Relaxed structures from a DFT study of Al(N(CH3)2)2(Me-amd) adsorbed on Al/Cu-terminated θ-CuAl2(101)

They can include metastable forms and reference structures, such as a clean host or a free molecule. Learned potentials proposed many of the starting structures, and made any amorphous part.

A slab (Al65C8Cu32H21N4), relaxed in rev-vdW-DF2 with the first 40 atoms held:
130
Lattice="14.366 0 0 -5.9777 13.0633 0 0 0 25" pbc="T T F"
Al 4.841 0.175 6
Al 9.481 1.808 6
Al -0.245 3.441 6
Al 4.395 5.074 6
Al 9.035 6.707 6
Al -0.691 8.339 6
Al 3.949 9.972 6
Al 8.589 11.605 6
Cu 0.677 1.055 6.348
Cu 5.317 2.688 6.348
Cu 9.958 4.321 6.348
Cu 0.232 5.954 6.348
Cu 4.872 7.587 6.348
Cu 9.512 9.22 6.348
Cu -0.214 10.852 6.348
Cu 4.426 12.485 6.348
Al 12.49 0.901 6.696
Al 2.764 2.534 6.696
Al 7.404 4.167 6.696
Al -2.322 5.8 6.696
Al 2.318 7.433 6.696
Al 6.958 9.066 6.696
Al -2.768 10.699 6.696
Al 1.872 12.332 6.696
Al 7.045 1.556 7.896
Al 11.685 3.189 7.896
Al 1.959 4.822 7.896
Al 6.599 6.455 7.896
Al -3.127 8.088 7.896
Al 1.513 9.721 7.896
Al 6.153 11.353 7.896
Al -3.573 12.986 7.896
Cu 4.492 1.402 8.244
Cu 9.132 3.035 8.244
Cu -0.594 4.668 8.244
Cu 4.046 6.301 8.244
Cu 8.686 7.934 8.244
Cu -1.04 9.567 8.244
Cu 3.6 11.2 8.244
Cu 8.24 12.833 8.244
Al 10.028 0.643 8.587
Al 0.3 2.282 8.582
Al 4.948 3.916 8.578
Al 9.572 5.544 8.572
Al -0.112 7.192 8.578
Al 4.486 8.792 8.601
Al 9.132 10.439 8.588
Al -0.564 12.084 8.576
Al 12.474 0.839 9.743
Al 7.387 4.102 9.723
Al -2.35 5.784 9.722
Al 6.901 9.024 9.731
Al -2.782 10.682 9.729
Al 2.751 2.477 9.756
Al 2.312 7.377 9.78
Al 1.859 12.261 9.778
Cu 3.65 0.089 10.142
Cu 3.2 4.991 10.141
Cu 7.391 11.518 10.144
Cu 8.271 1.712 10.15
Cu -1.449 3.408 10.224
Cu 7.84 6.669 10.192
Cu -1.874 8.313 10.16
Cu 2.759 9.879 10.158
Al 9.96 8.158 10.408
Al 5.719 1.506 10.521
Al 10.375 3.102 10.533
Al 0.665 4.785 10.503
Al 5.294 6.459 10.54
Al 0.221 9.694 10.515
Al 4.854 11.283 10.525
Al -4.87 12.936 10.475
Al 0.28 2.174 11.544
Al 9.579 5.453 11.494
Al 9.967 0.547 11.644
Al 4.895 3.853 11.629
Al -0.2 7.096 11.603
Al 4.517 8.726 11.696
Al 9.116 10.446 11.666
Al -0.669 11.989 11.699
Cu 7.028 5.206 11.944
Cu -2.781 6.928 11.908
Cu 7.428 0.32 12.043
Cu 12.085 1.947 11.985
Cu 2.374 3.598 12.026
Cu 6.594 10.099 12.036
Cu -3.173 11.782 12.017
Cu 1.926 8.497 12.051
Al 7.386 2.819 12.342
Al 6.53 12.619 12.35
Al 2.762 1.203 12.354
Al 2.333 6.102 12.357
Al 7.89 7.997 12.363
Al -2.628 9.444 12.44
Al 1.895 11 12.359
Al 12.112 4.632 12.454
H -0.022 3.701 13.715
Al 10.644 7.356 14.025
N 8.683 7.646 14.259
H -0.972 7.706 14.345
N -1.822 4.563 14.375
H 8.419 5.518 14.353
N -2.666 9.009 14.442
C -0.656 3.691 14.615
H 6.935 6.46 14.64
H 8.557 9.749 14.629
H -0.933 2.642 14.813
C 8.025 6.432 14.822
H -0.584 9.395 14.771
C -1.321 8.584 14.912
H -3.995 10.622 14.863
H 7.112 8.837 15.08
C 8.215 8.805 15.068
C -3.094 10.154 15.276
H -2.306 10.927 15.286
H -0.026 4.071 15.432
N 11.126 6.138 15.441
C 11.964 5.082 15.465
H 8.181 6.37 15.911
H -1.346 8.321 15.984
H 8.566 8.738 16.113
H -3.284 9.842 16.319
H 10.189 7.628 16.587
H 12.588 3.413 16.693
C 10.693 6.666 16.743
C 12.268 4.453 16.808
H -1.297 4.996 17.337
H 9.978 6.006 17.261
H -2.825 6.856 17.42
H 11.383 4.466 17.453

A slab (Al65C8Cu32H21N4), relaxed in rev-vdW-DF2 with the first 40 atoms held:
130
Lattice="14.366 0 0 -5.9777 13.0633 0 0 0 25" pbc="T T F"
Al 4.841 0.175 6
Al 9.481 1.808 6
Al -0.245 3.441 6
Al 4.395 5.074 6
Al 9.035 6.707 6
Al -0.691 8.339 6
Al 3.949 9.972 6
Al 8.589 11.605 6
Cu 0.677 1.055 6.348
Cu 5.317 2.688 6.348
Cu 9.958 4.321 6.348
Cu 0.232 5.954 6.348
Cu 4.872 7.587 6.348
Cu 9.512 9.22 6.348
Cu -0.214 10.852 6.348
Cu 4.426 12.485 6.348
Al 12.49 0.901 6.696
Al 2.764 2.534 6.696
Al 7.404 4.167 6.696
Al -2.322 5.8 6.696
Al 2.318 7.433 6.696
Al 6.958 9.066 6.696
Al -2.768 10.699 6.696
Al 1.872 12.332 6.696
Al 7.045 1.556 7.896
Al 11.685 3.189 7.896
Al 1.959 4.822 7.896
Al 6.599 6.455 7.896
Al -3.127 8.088 7.896
Al 1.513 9.721 7.896
Al 6.153 11.353 7.896
Al -3.573 12.986 7.896
Cu 4.492 1.402 8.244
Cu 9.132 3.035 8.244
Cu -0.594 4.668 8.244
Cu 4.046 6.301 8.244
Cu 8.686 7.934 8.244
Cu -1.04 9.567 8.244
Cu 3.6 11.2 8.244
Cu 8.24 12.833 8.244
Al 10.026 0.642 8.589
Al 0.31 2.279 8.58
Al 4.943 3.91 8.58
Al 9.558 5.536 8.568
Al -0.152 7.193 8.577
Al 4.509 8.811 8.584
Al 9.165 10.44 8.605
Al -0.578 12.086 8.577
Al -2.356 5.745 9.702
Al 2.279 7.396 9.712
Al 12.472 0.86 9.766
Al 2.743 2.487 9.753
Al 7.366 4.117 9.768
Al 6.937 9.027 9.764
Al -2.75 10.65 9.756
Al 1.839 12.287 9.76
Cu 3.633 0.099 10.145
Cu 3.161 4.988 10.108
Cu 7.782 6.645 10.133
Cu 2.746 9.904 10.131
Cu 7.385 11.533 10.143
Cu 8.264 1.742 10.155
Cu -1.442 3.388 10.159
Cu -1.861 8.237 10.253
Al 5.703 1.516 10.501
Al 10.376 3.151 10.518
Al 5.248 6.434 10.493
Al 9.916 8.022 10.495
Al 4.846 11.317 10.493
Al -4.894 12.983 10.494
Al 0.563 4.954 10.619
Al 0.192 9.621 10.578
Al 9.412 5.478 11.538
Al 9.972 0.562 11.586
Al 0.233 2.248 11.636
Al 4.832 3.856 11.647
Al 4.448 8.769 11.638
Al 9.073 10.402 11.604
Al -0.656 11.995 11.642
Cu -2.764 6.709 11.934
Cu 7.426 0.355 12.036
Cu 12.083 2.014 12.011
Cu 2.33 3.633 12.013
Cu 6.925 5.253 12.042
Cu 1.967 8.533 12.008
Cu 6.551 10.155 12.038
Cu -3.184 11.774 12.002
Al -0.149 7.14 12.14
Al 2.599 6.188 12.237
Al 2.744 1.224 12.343
Al 7.299 2.848 12.334
Al 6.918 7.743 12.349
Al 1.889 11.033 12.33
Al 6.513 12.674 12.344
Al -2.903 9.349 12.384
Al 11.554 4.394 12.786
H 10.192 2.313 13.844
H -0.455 4.903 14.195
Al -2.239 7.11 14.178
N -0.312 7.039 14.252
H 9.489 8.03 14.291
N -2.941 8.934 14.392
H 1.171 5.53 14.546
N 10.822 4.15 14.628
H 0.337 9.044 14.564
H 9.473 9.786 14.61
C 0.094 5.697 14.73
C 10.095 2.883 14.778
C 10.006 8.844 14.826
H -1.275 10.209 14.792
H 1.565 7.814 14.876
H 9.02 3.043 14.963
C 0.491 8.042 14.981
H -2.861 10.961 15.027
C -2.292 10.024 15.158
H 10.513 2.253 15.581
C 10.9 4.927 15.709
N 11.519 6.124 15.683
H -0.096 5.588 15.814
H 9.941 8.652 15.911
H 0.243 8.05 16.059
H -2.251 9.788 16.236
H 9.258 4.087 16.811
H -1.891 7.647 16.761
C 10.279 4.444 16.997
C -2.557 6.794 16.955
H 10.844 3.591 17.405
H 10.909 7.195 17.451
H -2.031 6.133 17.663
H 10.234 5.223 17.761

A slab (Al65C8Cu32H21N4), relaxed in rev-vdW-DF2 with the first 40 atoms held:
130
Lattice="14.366 0 0 -5.9777 13.0633 0 0 0 25" pbc="T T F"
Al 4.841 0.175 6
Al 9.481 1.808 6
Al -0.245 3.441 6
Al 4.395 5.074 6
Al 9.035 6.707 6
Al -0.691 8.339 6
Al 3.949 9.972 6
Al 8.589 11.605 6
Cu 0.677 1.055 6.348
Cu 5.317 2.688 6.348
Cu 9.958 4.321 6.348
Cu 0.232 5.954 6.348
Cu 4.872 7.587 6.348
Cu 9.512 9.22 6.348
Cu -0.214 10.852 6.348
Cu 4.426 12.485 6.348
Al 12.49 0.901 6.696
Al 2.764 2.534 6.696
Al 7.404 4.167 6.696
Al -2.322 5.8 6.696
Al 2.318 7.433 6.696
Al 6.958 9.066 6.696
Al -2.768 10.699 6.696
Al 1.872 12.332 6.696
Al 7.045 1.556 7.896
Al 11.685 3.189 7.896
Al 1.959 4.822 7.896
Al 6.599 6.455 7.896
Al -3.127 8.088 7.896
Al 1.513 9.721 7.896
Al 6.153 11.353 7.896
Al -3.573 12.986 7.896
Cu 4.492 1.402 8.244
Cu 9.132 3.035 8.244
Cu -0.594 4.668 8.244
Cu 4.046 6.301 8.244
Cu 8.686 7.934 8.244
Cu -1.04 9.567 8.244
Cu 3.6 11.2 8.244
Cu 8.24 12.833 8.244
Al 9.97 0.633 8.563
Al 0.328 2.296 8.565
Al 4.944 3.909 8.593
Al 9.594 5.539 8.593
Al -0.125 7.189 8.578
Al 4.492 8.817 8.595
Al 9.133 10.457 8.56
Al -0.592 12.07 8.577
Al 12.434 0.854 9.588
Al -2.32 5.768 9.729
Al 6.938 9.015 9.724
Al -2.782 10.643 9.743
Al 1.827 12.287 9.749
Al 2.747 2.481 9.786
Al 7.382 4.112 9.75
Al 2.301 7.397 9.78
Cu 3.632 0.091 10.145
Cu 3.168 4.993 10.148
Cu 7.81 6.618 10.14
Cu -1.894 8.256 10.139
Cu 8.264 1.702 10.177
Cu -1.455 3.382 10.173
Cu 2.752 9.928 10.152
Cu 7.354 11.585 10.206
Al 5.68 1.533 10.497
Al 10.348 3.025 10.517
Al 0.624 4.83 10.52
Al 5.252 6.428 10.523
Al 9.949 7.96 10.476
Al 0.193 9.672 10.504
Al -4.848 12.959 10.461
Al 4.76 11.593 10.724
Al 9.136 10.318 11.436
Al 0.281 2.241 11.583
Al 9.489 5.438 11.598
Al 4.441 8.798 11.61
Al -0.681 11.98 11.636
Al 4.843 3.867 11.671
Al -0.228 7.131 11.688
Cu 12.148 1.785 11.82
Cu 6.54 10.146 11.942
Cu 7.322 0.345 12.023
Cu 6.964 5.254 12.034
Cu -2.732 6.825 12.009
Cu 1.907 8.525 12.04
Cu -3.179 11.745 12.024
Cu 2.336 3.61 12.061
Al 9.825 0.7 12.208
Al 7.343 2.863 12.27
Al 11.866 4.39 12.337
Al 6.935 7.758 12.334
Al -2.757 9.338 12.329
Al 1.873 11.039 12.323
Al 2.798 1.202 12.376
Al 2.295 6.12 12.362
Al 7.382 12.841 12.467
H 8.348 10.525 13.835
Al 11.762 1.911 14.085
N 10.082 0.942 14.306
H -0.384 3.772 14.344
N 11.84 3.872 14.324
H 5.162 12.141 14.293
N 7.898 12.503 14.365
H -4.633 11.386 14.544
H 9.788 4.374 14.619
H -1.062 5.405 14.594
C 8.64 11.254 14.606
H 8.734 2.541 14.717
H 3.444 12.028 14.747
C -1.201 4.334 14.827
C 4.354 12.647 14.846
H 10.927 5.703 14.916
H 8.073 0.922 15.014
C 10.775 4.616 15.038
C 8.985 1.539 15.092
C 13.733 0.222 15.444
N 12.861 1.24 15.492
H 8.369 10.8 15.571
H -1.124 4.21 15.918
H 4.634 12.689 15.915
H 10.778 4.382 16.118
H 9.264 1.616 16.16
H -4.801 12.589 16.389
H 11.69 2.482 16.712
C -5.772 13.009 16.67
C 12.562 1.821 16.805
H 0.381 0.867 17.237
H -0.979 2.427 17.215
H 8.101 12.291 17.345
H 12.303 1.046 17.545

A slab (Al65C8Cu32H21N4), relaxed in rev-vdW-DF2 with the first 40 atoms held:
130
Lattice="14.366 0 0 -5.9777 13.0633 0 0 0 25" pbc="T T F"
Al 4.841 0.175 6
Al 9.481 1.808 6
Al -0.245 3.441 6
Al 4.395 5.074 6
Al 9.035 6.707 6
Al -0.691 8.339 6
Al 3.949 9.972 6
Al 8.589 11.605 6
Cu 0.677 1.055 6.348
Cu 5.317 2.688 6.348
Cu 9.958 4.321 6.348
Cu 0.232 5.954 6.348
Cu 4.872 7.587 6.348
Cu 9.512 9.22 6.348
Cu -0.214 10.852 6.348
Cu 4.426 12.485 6.348
Al 12.49 0.901 6.696
Al 2.764 2.534 6.696
Al 7.404 4.167 6.696
Al -2.322 5.8 6.696
Al 2.318 7.433 6.696
Al 6.958 9.066 6.696
Al -2.768 10.699 6.696
Al 1.872 12.332 6.696
Al 7.045 1.556 7.896
Al 11.685 3.189 7.896
Al 1.959 4.822 7.896
Al 6.599 6.455 7.896
Al -3.127 8.088 7.896
Al 1.513 9.721 7.896
Al 6.153 11.353 7.896
Al -3.573 12.986 7.896
Cu 4.492 1.402 8.244
Cu 9.132 3.035 8.244
Cu -0.594 4.668 8.244
Cu 4.046 6.301 8.244
Cu 8.686 7.934 8.244
Cu -1.04 9.567 8.244
Cu 3.6 11.2 8.244
Cu 8.24 12.833 8.244
Al 10.035 0.65 8.588
Al 0.314 2.274 8.583
Al 4.926 3.898 8.584
Al 9.595 5.555 8.579
Al -0.133 7.176 8.586
Al 4.509 8.798 8.612
Al 9.152 10.449 8.58
Al -0.596 12.075 8.588
Al 7.353 4.147 9.713
Al 1.855 12.259 9.712
Al 12.479 0.86 9.76
Al 2.737 2.478 9.767
Al -2.338 5.753 9.757
Al 2.299 7.374 9.765
Al 6.959 9.044 9.751
Al -2.788 10.643 9.771
Cu 3.629 0.093 10.142
Cu -1.441 3.359 10.143
Cu -1.901 8.253 10.144
Cu 2.741 9.878 10.146
Cu 7.388 11.54 10.136
Cu 8.282 1.764 10.204
Cu 3.189 4.995 10.152
Cu 7.828 6.666 10.156
Al 5.728 1.532 10.541
Al 10.389 3.176 10.505
Al 0.638 4.785 10.506
Al 5.267 6.444 10.514
Al 9.911 8.086 10.52
Al 0.185 9.668 10.509
Al 4.844 11.299 10.486
Al -4.896 12.966 10.51
Al 10.014 0.565 11.574
Al 4.94 3.84 11.589
Al 9.526 5.5 11.614
Al -0.664 11.995 11.631
Al 0.254 2.219 11.66
Al -0.225 7.099 11.661
Al 4.442 8.765 11.67
Al 9.057 10.396 11.659
Cu 7.442 0.281 11.923
Cu 12.093 1.983 12.046
Cu 2.37 3.608 12.034
Cu 6.983 5.254 11.952
Cu -2.757 6.884 12.042
Cu 1.898 8.49 12.037
Cu 6.541 10.15 12.002
Cu -3.192 11.78 12.039
Al 12.134 4.506 12.325
Al 2.301 6.105 12.344
Al -2.76 9.388 12.347
Al 1.857 10.973 12.335
Al 6.525 12.642 12.35
Al 2.78 1.218 12.355
Al 7.914 3.073 12.379
Al 6.959 7.756 12.427
H 7.199 0.995 14.228
N 8.416 2.707 14.222
Al 7.409 5.486 14.322
H 9.304 8.168 14.286
H 4.566 5.006 14.354
N 7.283 7.491 14.386
H 8.902 0.628 14.569
C 8.103 1.368 14.742
H 5.18 7.317 14.751
H 8.129 9.401 14.794
C 9.256 3.474 14.948
N 9.157 4.804 14.868
H 10.353 6.532 14.887
C 8.395 8.333 14.883
H 5.857 8.948 15.01
C 6.052 7.869 15.133
H 4.596 3.514 15.32
C 4.867 4.593 15.332
H 11.289 2.982 15.357
H 11.166 5.116 15.532
C 10.197 5.628 15.487
N 6.276 4.807 15.577
H 7.868 1.409 15.817
C 10.3 2.842 15.828
H 10.148 1.766 15.939
H 8.612 8.116 15.944
H 4.23 5.077 16.104
H 6.163 7.633 16.204
H 9.909 5.93 16.51
H 10.331 3.307 16.824
C 6.677 4.25 16.848
H 6.516 3.149 16.9
H 7.741 4.441 17.055
H 6.096 4.688 17.687
